Simulation summary

Q: What does r2SCAN give for TlSeO4 in R-3?
A: The average partial charge on thallium by Bader partitioning is 1.35 e, the average partial charge on selenium by Bader partitioning is 2.95 e and the average partial charge on oxygen by Bader partitioning is -1.07 e.